Simulation summary

1. Co$_2$Zn$_2$Ge in P-3m1, #164: DFT (r2SCAN) a 3.936 Å, cell parameter along the c axis 4.944 Å, density 8.042 g/cm3, mean NN distance 2.397 Å, min. Co–1NN distance 2.348 Å, longest center-to-vertex distance in the Co coordination polyhedron 2.611 Å
2. KAgH$_3$ in I4/mmm, #139: DFT (PBEsol) a 5.463 Å, cell parameter along the c axis 8.444 Å, density 3.953 g/cm3, mean NN distance 1.945 Å
3. rutile stannic oxide, under 10 GPa pressure: DFT (PBEsol) a 4.681 Å, cell parameter along the c axis 3.190 Å, density 7.161 g/cm3, mean NN distance 2.023 Å, min. Sn–1NN distance 2.023 Å, longest center-to-vertex distance in the Sn coordination polyhedron 2.049 Å [experiment: SnO2 (P42/mnm) at ambient pressure: a = 4.74 Å; SnO2 (tetragonal, P42/mnm) at ambient pressure: density = 7 g/cm³]
4. Ca$_3$PbS$_4$ in P4/mmm, #123: DFT (r2SCAN) a 4.087 Å, cell parameter along the c axis 11.56 Å, density 3.920 g/cm3, mean NN distance 2.851 Å, min. Pb–1NN distance 2.890 Å, longest center-to-vertex distance in the Pb coordination polyhedron 2.961 Å